Computed values

With DFT (r2SCAN), we obtain for the (0001) surface of Mg3Co6IrZnP6 (space group R-3m) (remark: on (0001), C next to Ir, O to Ir and Mg) a DFT-r2SCAN reaction barrier for CO2 dissociation starting from the free molecule and clean surface of 0.28 eV, a r2SCAN activation energy for dissociation of adsorbed CO2 of 1.15 eV, a TS energy for CO2 bond scission calculated with the r2SCAN meta-GGA of 0.28 eV and an adsorption energy ΔE_ads of CO2 dissociated into neighboring fragments, calculated with r2SCAN of -0.11 eV. With DFT (r2SCAN), we obtain for Rh3In5AlTe(1 0 0) (space group Fmm2) (remark: on (100), C nearest to Rh, O to Al) a DFT-r2SCAN reaction barrier for CO2 dissociation starting from the free molecule and clean surface of 0.03 eV.